Calculations on monoclinic cesium potassium silver antimonide CsKAgSb (#11) (-3.6% (001) biaxial strain, out-of-plane dimension fixed) with PBEsol yield an energy relative to the unstrained structure of 12.29 meV per atom and an average in-plane normal stress (+ tensile, − compressive) of -1.655 GPa.
With LDA, we obtain for Cd3MgSTe3 (R3m) an electron effective mass m* of 0.08 mₑ.
Calculations on orthorhombic yttrium iridium silicide Y2IrSi (#38) (ε_[001] = +2%, uniaxial) with r2SCAN+SOC yield a volume per atom of 22.1 Å³ per atom.
With SevenNet-l3i5 (machine-learned potential), we obtain for orthorhombic Hg2AuBSe2S2 (#31) (remark: doubtful: it relaxed to a cell whose proportions differ from the given one's by over 8%) a volume per atom of 23.8 Å³ per atom.